Calculated properties

## NbOI2 monolayer (NbOI2 structure type), -1% in-plane biaxial strain, two metals per cell shifted against each other, at the polar form's lattice constant
DFT (r2SCAN) results
remark: not checked against measurements
E_tot − E_tot(polar): 2.31 meV per 8-atom cell

## IrSi (Pnma), La migration by the vacancy mechanism, on Si's site, paired with a vacancy of Si, axes b < a < c, rich limits set by the pure elements or spontaneous vacancies, ignoring other compounds
optB86b-vdW on r²SCAN geometries results
remark: the same calculation in r2SCAN missed its lab check; may not be converged with the cell's size; an upper bound; diffusion in real samples may be far faster
Q with thermal equilibrium vacancies (Ir-rich limit): 1.82 eV
Q with thermal equilibrium vacancies (Si-rich limit): 3.11 eV

## amorphous 1:2:1 indium-gallium-zinc oxide, Ga atom (bonded to 4 O; 3.33 Å from the defect) at an O vacancy holding one H (charge -1; as H on metal; the missing O was bonded to 1 In and 2 Zn; nearest metals Zn at 1.7 Å, Zn at 1.9 Å, In at 2.3 Å, Ga at 3.3 Å and Ga at 3.7 Å)
DFT (r2SCAN) results
remark: such values missed their lab check; a learned potential made the glass; metals trap two of the electrons, and in HSE06 such forms are almost never as stable as charge +1
nuclear quadrupole coupling constant C_Q of ⁷¹Ga: 16.3 MHz
η_Q: 0.81

## amorphous In-Zn-O with In:Zn = 1:2, O atom (bonded to 1 In and 3 Zn; 3.94 Å from the defect) at interstitial H (charge -1; as H on metal; nearest metals In at 1.8 Å, Zn at 1.9 Å, Zn at 2.1 Å, In at 2.9 Å and In at 2.9 Å)
HSE06 on r²SCAN geometries results
remark: such values missed their lab check; a learned potential made the glass; usually not the lowest form at this charge
electric quadrupole coupling constant C_Q of the O-17 nucleus: 1.86 MHz

## bare, unpassivated (110) GaAs, C atom (bonded to 2 H, O and C; one of 4 alike) of intact adsorbed Si(OEt)4, adsorbed at a surface density of 0.74 × 10¹⁴ per cm²
r²SCAN on r²SCAN+rVV10 geometries results
remark: less sure, as electrons probably drifted into a level that the hole pulls down
Bader charge on core-ionised C, counting the hole's positive charge: -0.62 e
ΔN_Bader of the adsorbate (core-hole state minus ground state, overestimates charge transfer): 0.18

## anatase TiO2 (No. 141), Cu_{Ti} center, overall spin moment 2 μB when the defect charge is -1, 1 μB when it is -2
DD-r²SCAN results
remark: the host also self-traps holes; such values missed their lab check
photoluminescence linewidth at 0 K for recombination of a valence-band hole with the defect in charge state -2: 0.52 eV

## a bilayer of GaSe-type GaInS2 (S-In-Ga-S from the bottom) on SnS2 with its upper layer shifted 5/6 of the cell's long diagonal from AbC CbbC stacking, sites lettered from the bottom, anions in capitals, strained to a common lattice, AbC AccA is at 1/3
r²SCAN+rVV10 results
remark: not checked against measurements
energy relative to AbC AccA stacking: 46.85 meV per unit cell
vertical distance between the nearest atomic planes of adjacent layers: 3.470 Å
electrostatic potential difference (vacuum above minus vacuum below): 419.1 mV

## 2H-AlN, nearest-neighbor C_{N}–Y_{Al} pair, ground-state configuration in each charge state
DFT (r2SCAN) results
remark: the pair may not be bound; not checked against measurements
charge-state -1 relaxation volume, Fermi level pinned to the valence band edge: 16.3 Å^3
defect relaxation volume in charge state -1 at E_F = E_CBM: 9.5 Å^3
∂E^f/∂ε_biax, (001) plane, tensile ε > 0, q = -1, E_F = VBM: -557 meV/%
slope of defect formation energy vs. tensile strain, uniaxial stress along [100], charge -1, Fermi level at the valence band edge: -199 meV/%

## a shorted capacitor of polar (Pca21) HfO2 (001) between N-ended HfN(111) electrodes, 8 cation planes thick, rock-salt HfN strained to fit the film, abrupt single-domain model, polarization counted from cubic fluorite
r²SCAN+rVV10 results
remark: not checked against measurements; the electrode is strained by up to 5.8%; an electrode reconstructed
out-of-plane zero-field polarization of the structure at the film center, relative to cubic fluorite: 58.1 μC cm⁻²
electric displacement field at the center of the film: 58.8 μC cm⁻²
mid-film ε_⊥ (vs. bulk clamped to the film's in-plane lattice): -0.6 %

## non-crystalline SiO2 with 4.1 F atoms per square nanometre, ligand transfer F* + BBr3 → Br* + BFBr2, which hands Br to a top Si atom (originally bonded to 3 O and 1 F), periodic surface cell, 1.45 nm² in area
rev-vdW-DF2//r²SCAN+rVV10 results
remark: r2SCAN+rVV10 missed its lab check on barriers; one patch of a glass that a learned potential made; the surface is metastable, as it has a lower form
activation barrier relative to the adsorbed state: 1.53 eV
ΔE_TS (relative to the separated reactants): 1.10 eV
energy barrier of the back reaction from the adsorbed products: 1.37 eV
overall barrier including desorption (largest rise from any state to a later one): 1.53 eV

## F/Mo(100) at a coverage of 5.1 atoms/nm², recoil ejection of Mo from the surface, single MD trajectory, 7.082 eV outward normal recoil of Mo (9 Mo-Mo, 1 Mo-F surface bonds, depth 1.48 Å below the top atom), cell area 0.79 nm², 0 K
r²SCAN molecular dynamics results
net upward shift of the molybdenum atom 178.55 fs into the trajectory: 3.51 Å
net upward shift of the molybdenum atom 230.73 fs into the trajectory: 4.01 Å

## InGaZnO4 in a low-density amorphous state at 4.75 g/cm³, O atom (bonded to 1 In and 3 Zn; 2.50 Å from the defect) at an O vacancy holding one H (charge -1; as H on metal; the missing O was bonded to 3 In; nearest metals In at 1.7 Å, In at 1.7 Å, In at 2.2 Å, Zn at 3.1 Å and Zn at 3.3 Å)
LAK on r²SCAN geometries results
remark: such values missed their lab check; a learned potential made the glass; it may ionize in a larger cell; metals trap two of the electrons, and in HSE06 such forms are almost never as stable as charge +1
electric quadrupole coupling constant C_Q of the O-17 nucleus: 2.41 MHz

## amorphous In2O3, In atom (bonded to 6 O; 3.49 Å from the defect) at interstitial H (charge -1; as a hydroxyl; nearest metals In at 2.6 Å, In at 2.7 Å, In at 2.9 Å, In at 3.2 Å and In at 3.2 Å)
DFT (r2SCAN) results
remark: such values missed their lab check, which had only other elements; a learned potential made the glass; metals trap two of the electrons, and in HSE06 such forms are almost never as stable as charge +1; includes a lasting rearrangement of the glass
quadrupole coupling constant C_Q of ¹¹⁵In: 244 MHz
η_Q: 0.74

## amorphous In-Zn oxide (In:Zn = 1:3), Zn atom (neighbours O at 1.80, 1.86 and 2.05 Å; nearest metal Zn at 3.01 Å; 2.32 Å from the defect) at an O vacancy (charge +2; the missing O was bonded to 1 In and 3 Zn; nearest metals Zn at 2.3 Å, Zn at 2.3 Å, Zn at 2.5 Å, In at 2.5 Å and Zn at 3.1 Å)
DFT (r2SCAN) results
remark: not checked against measurements; a learned potential made the glass; includes a lasting rearrangement of the glass; without the cell's charged background, about 0.2 eV higher per unit of positive charge; with the core hole its sign may differ
Zn 1s XPS binding energy shift (initial-state approximation) referenced to the mean of all Zn sites in the defect-free film: 0.84 eV
defect-induced initial-state shift in the Zn 1s binding energy of the same atom: 0.97 eV

## Ta2O5 glass, one He atom, at one cell's bottleneck, in a ring of 6 Ta and 6 O atoms, centred 1.73 Å from the nearest atom of the undisturbed glass, closest contact He to O 2.09 Å
r²SCAN on r²SCAN+rVV10 geometries results
remark: not checked against measurements; a learned potential made the glass
permeation energy barrier ΔE_perm (top of the easiest pathway through the glass, with the free gas as zero): 0.87 eV
diffusion barrier (highest point on the lowest-barrier path through the glass, relative to the lowest-energy site): 0.82 eV

## zeta-Nb2O5, Fe_{i} center
DFT (r2SCAN) results
iron Bader net charge at a total defect charge of +5: 1.98 e
iron Bader net charge at a total defect charge of +3: 1.85 e
iron Bader net charge at a total defect charge of +2: 1.56 e
iron Bader net charge at a total defect charge of +1: 1.38 e
iron Bader net charge at a total defect charge of 0: 1.28 e